According to r2SCAN+U, BaLaCoNbO6 (P1) has a splitting between the top valence band and the next same-spin band of 0.07 eV.

According to r2SCAN, tetragonal CoGa₂S₄ (I-42m) has a splitting between the top valence band and the next same-spin band of 0.34 eV.

According to r2SCAN+U+rVV10, orthorhombic SrMnBr₄ (Cccm) has a splitting between the top valence band and the next same-spin band of 0.04 eV.

At the r2SCAN level, tetragonal Ac₂Mn₂O₃Se₂ (I4/mmm) shows a splitting between the top valence band and the next same-spin band of 0.06 eV.

At the r2SCAN+U level, Ca2NiPoO6 (P21/c) shows a splitting between the top valence band and the next same-spin band of 0.07 eV.

At the r2SCAN level, monoclinic K₂(PF₆)F₂ (C2/m) shows a splitting between the top valence band and the next same-spin band of 0.26 eV and a depth of the opposite-spin valence-band top below the VBM of 0.48 eV.

According to r2SCAN, monoclinic CaRhF₆ (C2/m) has a splitting between the top valence band and the next same-spin band of 0.00 eV.

At the r2SCAN+U level, Ba3Fe2WO9 (P63mc) shows a splitting between the top valence band and the next same-spin band of 0.00 eV.

According to r2SCAN, monoclinic Li₃NpSb₂Se₆ (C2/m) has a splitting between the top valence band and the next same-spin band of 0.04 eV.

According to r2SCAN, monoclinic La₅Os₂O₁₂ (C2/m) has a splitting between the top valence band and the next same-spin band of 0.06 eV.

According to r2SCAN+rVV10, monoclinic Rb₂Sm₂PaTe₆ (C2/m) has a splitting between the top valence band and the next same-spin band of 1.02 eV and a depth of the opposite-spin valence-band top below the VBM of 0.91 eV.

At the r2SCAN level, cubic Zn₃MnS₄ (P-43m) shows a splitting between the top valence band and the next same-spin band of 0.00 eV.